Simulation summary

PbSi2Ge3 [C2221, No. 20] by GGA-PBE => relative energy E_rel (reference: I-4m2 ordering) -18.09 meV atom⁻¹
MgZn2O3 [C2221, No. 20] by AM05 => relative energy E_rel (reference: I-4m2 ordering) -2.470 meV atom⁻¹